Simulation summary

Formula	Symmetry	Case	Functional	Result
(110) surface of MgF₂	-	top Mg atom (originally bonded to 5 F) carrying 1 PEt3, A = 1.58 nm² per surface cell	r2SCAN+rVV10	Bader charge of the Mg atom 1.77 e; total Bader charge of the ligands 0.08 e; outward displacement of the Mg atom 0.14 Å; length of the Mg atom's shortest bond to the surface 2.00 Å; number of the Mg atom's remaining bonds to the surface 5
zinc-blende CdTe	F4̄3m	point defect Mg_Cd	r2SCAN+rVV10	Bader charge of the Mg atom (defect charge 0) 1.60 e